| compound | space group | system | functional | remark | result |
|---|---|---|---|---|---|
| orthorhombic AlBa₂As | Amm2, #38 | - | GGA-PBEsol | - | density of states within about 0.2 eV of the Fermi energy 0.572 states/eV per atom; Fermi-surface average of vF 2.854 10⁵ m/s |
| orthorhombic PbZnMnTi | Pmm2, #25 | - | GGA-PBE | - | density of states within about 0.2 eV of the Fermi energy 0.807 states/eV per atom; spin polarization near EF 10.10 %; largest on-site spin moment 2.896 μ_B |
| orthorhombic CoP(100) slab | Pnma, #62 | 10.0-Å-thick slab | LDA | - | density of states within about 0.2 eV of the Fermi energy 0.564 states/eV per atom |
| tetragonal In(001) slab | I4/mmm, #139 | 4.6-Å-thick slab | GGA-PBE | doubtful | density of states within about 0.2 eV of the Fermi energy 0.820 states/eV per atom |
| pyrite-type PdSe₂(001) slab | - | 12.4-Å-thick slab | GGA-PBEsol | doubtful | density of states within about 0.2 eV of the Fermi energy 0.474 states/eV per atom |
| B2 AlCo(110) slab | - | 10.1-Å-thick slab | GGA-PBE | - | density of states within about 0.2 eV of the Fermi energy 0.608 states/eV per atom |
| FeSb₂ | - | (001)-oriented film, t ≈ 8 Å, outermost Fe atoms replaced with Co | AM05 | - | density of states within about 0.2 eV of the Fermi energy 1.026 states/eV per atom; spin polarization near EF -35.04 %; largest on-site spin moment 1.482 μ_B |
| C54 TiGe₂ | Fddd, #70 | - | r2SCAN+D3(BJ)-ATM | - | density of states within about 0.2 eV of the Fermi energy 0.330 states/eV per atom |
| CaSi₂ | - | (112̄0)-oriented film, thickness t ≈ 8 Å | GGA-PBEsol | - | density of states within about 0.2 eV of the Fermi energy 0.338 states/eV per atom |
| orthorhombic AlCuPt(010) slab | Ima2, #46 | 13.1-Å-thick slab | GGA-PBE | - | density of states within about 0.2 eV of the Fermi energy 0.328 states/eV per atom |
| 2H-Ag(0001) slab | - | 12.0-Å-thick slab | GGA-PBE | - | density of states within about 0.2 eV of the Fermi energy 0.294 states/eV per atom |
| hexagonal RbC₈(101̄0) slab | P6/mmm, #191 | 4.3-Å-thick slab | GGA-PBE | - | density of states within about 0.2 eV of the Fermi energy 0.198 states/eV per atom |
| SrZn2Ag | P4/mmm | (110) surface, 4.9 Å film | RPBE | - | density of states within about 0.2 eV of the Fermi energy 0.572 states/eV per atom |
| B2 HfRu | Pm-3m | - | revPBE | - | density of states within about 0.2 eV of the Fermi energy 0.225 states/eV per atom; Fermi-surface average of vF 7.356 10⁵ m/s |
| theta-TaN(112̄0) slab | P6̄m2, #187 | 13.2-Å-thick slab | WC | - | density of states within about 0.2 eV of the Fermi energy 0.373 states/eV per atom |
| orthorhombic Al₂CuAg(110) slab | Pmmm, #47 | 4.1-Å-thick slab | GGA-PBEsol | doubtful | density of states within about 0.2 eV of the Fermi energy 0.404 states/eV per atom |
| IrRu | - | (0001)-oriented film, approximately 9 Å in thickness, {0001}-oriented in the parent hexagonal frame, rhodium in place of the outermost iridium | LDA | - | density of states within about 0.2 eV of the Fermi energy 1.208 states/eV per atom |
| tetragonal Al₄CuRu(100) slab | P4/nmm, #129 | 10.3-Å-thick slab | PBE+rVV10L | - | density of states within about 0.2 eV of the Fermi energy 0.463 states/eV per atom |
| orthorhombic Ga₂Zr(010) slab | Cmmm, #65 | 13.0-Å-thick slab | GGA-PBEsol | - | density of states within about 0.2 eV of the Fermi energy 0.353 states/eV per atom |
| rhombohedral ordered Zr₀.₅Ti₀.₅Ge(112̄0) slab | R3̄m, #166 | 3.8-Å-thick slab | GGA-PBE | - | density of states within about 0.2 eV of the Fermi energy 0.917 states/eV per atom |
| trigonal ordered Ga₀.₅In₀.₅Sb | P3m1, #156 | - | AM05 | doubtful | density of states within about 0.2 eV of the Fermi energy 0.020 states/eV per atom |
| trigonal CrRe₂(0001) slab | P3̄m1, #164 | 13.1-Å-thick slab | PW91 | doubtful | density of states within about 0.2 eV of the Fermi energy 1.044 states/eV per atom |
| PdPb2 | I4/mcm | (101) surface, 6.8 Å film | GGA-PBE | - | density of states within about 0.2 eV of the Fermi energy 0.781 states/eV per atom |
| orthorhombic ordered TaW₀.₅Mo₀.₅Si₄(010) slab | Cmm2, #35 | 4.0-Å-thick slab | r²SCAN | - | density of states within about 0.2 eV of the Fermi energy 0.828 states/eV per atom |
| cubic AuSb₂(001) slab | Pa3̄, #205 | 6.8-Å-thick slab | r2SCAN+D4 | doubtful: the cells may differ in a second way, such as a distortion that only some of them made, so their differences needn't come from the stated change | density of states within about 0.2 eV of the Fermi energy 0.613 states/eV per atom |
| orthorhombic IrTiSi₂ | Pmc2₁, #26 | - | GGA-PBEsol | - | density of states within about 0.2 eV of the Fermi energy 0.612 states/eV per atom |
| trigonal Sn₂GePb(112̄0) slab | P3m1, #156 | 6.7-Å-thick slab | LDA | - | density of states within about 0.2 eV of the Fermi energy 0.552 states/eV per atom |
| PdNi | - | (110)-oriented film, approx. thickness: 8 Å, orientation: {100} (parent cubic basis), substitution: Cu for outermost Ni | r²SCAN | - | density of states within about 0.2 eV of the Fermi energy 0.953 states/eV per atom; spin polarization near EF -63.60 %; largest on-site spin moment 1.000 μ_B |
| tetragonal ordered W₀.₅Mo₀.₅B(100) slab | I4̄m2, #119 | 7.8-Å-thick slab | GGA-PBEsol | - | density of states within about 0.2 eV of the Fermi energy 0.648 states/eV per atom |
| Janus PtSSe | P3m1 | sheet, 3 layers | PBE+D3(BJ) | doubtful | density of states within about 0.2 eV of the Fermi energy 0.152 states/eV per atom |
| tetragonal PbZnPdRu(110) slab | P4mm, #99 | 4.6-Å-thick slab | GGA-PBEsol | doubtful | density of states within about 0.2 eV of the Fermi energy 0.465 states/eV per atom |
| monoclinic PbAu₂BaO₄(010) slab | C2/m, #12 | 5.7-Å-thick slab | r²SCAN | - | density of states within about 0.2 eV of the Fermi energy 0.487 states/eV per atom |